We ran PW6B95-D3(BJ)//ωB97X-D3(BJ) on the reaction of RuOF4 with HBr to form RuOBrF3 and HF in the gas phase (remark: the same calculation in ωB97M-V missed its lab check on transition metals' reaction enthalpies) and found that its ΔH_r(T = 298 K) is -62.8 kJ mol⁻¹.

When interstitial argon in ordered Mg0.125Zn0.875Se (No. 216) (ordered alloy, at the chemical-potential limit that minimizes the defect formation energy, μ_Ar = 0 eV referenced to the element) is calculated with r2SCAN with HSE06 band edges (remark: a lower state may be missing; not checked against measurements), the formation energy (charge 0, Fermi level at VBM) is 3.60 eV and the defect formation energy at mid-gap is 3.60 eV.

When an In atom (neighbours O at 2.07, 2.13, 2.15, 2.17 and 2.17 Å; nearest metal Ga at 3.08 Å; 3.81 Å from the defect) at interstitial H (charge +1; as a hydroxyl; nearest metals Zn at 2.6 Å, In at 2.6 Å, In at 2.7 Å, Zn at 2.9 Å and Ga at 3.2 Å) in non-crystalline InGaZnO4 formed by cooling at 270 kelvin per picosecond is calculated with LAK ΔSCF on r2SCAN geometries (remark: not checked against measurements; a learned potential made the glass; includes a lasting rearrangement of the glass; without the cell's charged background, about 0.2 eV higher per unit of positive charge), the In 3d core-level binding energy shift relative to the In average in the defect-free film is 0.36 eV.

When Sr on Zn's site in wurtzite ZnO (P63mc) (neutral, 1e20 defects/cm³, 300 K, relaxation-time approximation) is calculated with HSE06 (partly with r2SCAN force constants) + T-matrix and Boltzmann transport (remark: the same calculation in r2SCAN missed its lab check), the upper cutoff frequency for 50% of the cumulative phonon thermal conductivity is 2.1 THz and the MFP below which phonons contribute 50% of the lattice thermal conductivity is 85 nm.

We ran r2SCAN on r2SCAN+rVV10 geometries on a Cl atom (bonded to Ti; Cl-Ti 2.23 Å) of intact adsorbed TiCl4 on bare a-Al2O3 (adsorption density 0.90 nm⁻²) (remark: one small patch, and a learned potential made the glass; at best metastable, as a reacted form is lower) and found that its ground-state QTAIM charge of Cl is -0.51 e, its Bader charge on core-ionised Cl, counting the hole's positive charge is 0.10 e and its Bader electrons gained by the adsorbate upon core-hole creation (overestimates the charge transfer) is 0.28.

When a single Nb adatom on Ir(111) is calculated with r2SCAN+rVV10 (remark: this method missed its lab check on barriers), the hopping barrier along the easiest diffusion direction is 0.506 eV.

We ran PBEsol on the Sb solute atom at the (111) surface of Cu (No. 225) (12.4 Å terraces separated by type-A steps on unreconstructed (557), with one Sb atom adsorbed in a threefold fcc terrace hollow for every 7.6 Å of step) (remark: converged only to about 0.04 eV) and found that its WF shift vs. the pristine surface is -0.03 eV.

We ran DD-PBE0 on HSE06 geometries on boron on the nitrogen site neighboring substitutional magnesium on the boron site in h-BN (at the measured lattice, charge 0, spin 1/2, about C1 symmetry, nucleus: N with 3 B at 1.45 to 1.47 Å, 2.52 Å from the atom with the most spin) (remark: the sign means little, as η is near 1) and found that its ¹⁴N nuclear quadrupole coupling constant is 0.29 MHz.

We ran r2SCAN with half a core hole on a random O atom in amorphous In-Ga-Zn-O (In:Ga:Zn = 10:1:1) (defectless) (remark: such values missed their lab check; a learned potential made the glass) and found that its O K-edge XAS centroid (528–548 eV, 1 eV broadening, calibrated to the measured ZnO peak), averaged over the 6 sites bonded to 3 In and 1 Zn is 538.41 eV and its centroid of the O K-edge X-ray absorption spectrum between 528 and 548 eV, broadened by 1 eV, aligned to the experimental peak of ZnO and averaged over the 19 sites where O is coordinated by 4 In is 538.35 eV.

We ran r2SCAN+rVV10//rev-vdW-DF2 on the reaction RhCp(CO)2(g) + 11/8 O2(g) → Rh(s) + 3/4 CpH(g) + 5/4 CO2(g) + 2 CO(g) + 1/4 H2O(g) (remark: this method missed its lab check, putting depositions too far uphill) and found that its electronic contribution to the reaction energy is -4.15 eV, its free energy of reaction, ΔG_r, at 200 °C and a partial pressure of 1 bar for each gas is -5.45 eV, its free energy of reaction, ΔG_r, at 300 °C and a partial pressure of 1 bar for each gas is -5.70 eV and its free energy of reaction, ΔG_r, at 400 °C and a partial pressure of 1 bar for each gas is -5.95 eV.

We ran CCSD(T) with measured sublimation enthalpies and rev-vdW-DF2's formation energy of the solid on the reaction Sc(MeCp)3(g) + 3 SiH2I2(g) → ScSi(s) + 3 cyclo[C(CH2)CHCHCHCH](g) + 2 SiHI3(g) + 7/2 H2(g) and found that its 298 K reaction enthalpy is 5.25 eV.

When a shorted capacitor of tetragonal (P4mm) BaTiO3 (001) on SrO-ended SrRuO3(001) and under Al(001) (17 cation planes thick, ending in TiO2, cubic perovskite SrRuO3 and fcc Al strained to fit the film, abrupt single-domain model, polarized away from the top interface, planes counted from the interface that the polarization points away from) is calculated with r2SCAN+rVV10 (remark: not checked against measurements; an electrode reconstructed), the polar cation–anion off-centring along the film normal in cation layer 1 is 0.26 angstrom, the polar cation–anion off-centring along the film normal in cation layer 2 is 0.19 angstrom, the polar cation–anion off-centring along the film normal in cation layer 3 is 0.19 angstrom, the polar cation–anion off-centring along the film normal in cation layer 4 is 0.16 angstrom, the polar cation–anion off-centring along the film normal in cation layer 5 is 0.17 angstrom and the polar cation–anion off-centring along the film normal in cation layer 6 is 0.15 angstrom.